First-principles data

## Ba16Cu32O31Se (Imm2), (013) surface
r²SCAN results
specific surface energy: 0.66 J m-2

## Ca2Mn3O8 (C2/m)
r²SCAN results
remark: without LO-TO splitting
highest optical phonon frequency at Γ: 682 cm⁻¹

## LaCuTeS (P21/c), neutral missing S atom (V_S), μ_S at the S-rich limit
r²SCAN results
E_form: 4.07 eV

## Hf3OsCu2 (0 0 1) surface (P4/mmm)
r²SCAN results
specific surface energy: 2.02 J m-2

## TlScO2 (Pmmn), (001) surface
band alignment in G0W0 (on r2SCAN's bands) results
G0W0 ionization potential: 5.25 eV
G0W0 electron affinity: 3.82 eV

## AgCu2AsSe4 (I-42m)
r2SCAN+rVV10 results
E_f: -0.15 eV atom⁻¹

## monoclinic SrBiO3 (1 1 -3) surface
r²SCAN results
specific surface energy: 0.71 J m-2

## BaCuScS3 (Cmcm)
r2SCAN+rVV10 results
atomic volume: 21.1 A^3/atom

## Hg8Cd7SbO16 (1 2 0) surface (C2/m)
r²SCAN results
vacuum work function: 3.87 eV

## CoNiSi4 (01-12) surface (R-3m), spin-unpolarized
r²SCAN results
specific surface energy: 1.47 J m-2

## geikielite (MgTiO3) (R-3), (10-14) surface
r2SCAN+U results
energy of adsorption Ead of H bound to an anion: 0.40 eV

## Y3Co8Sn4 (10-10) surface (P63mc)
RPBE results
O adsorption energy (RPBE): -2.316 eV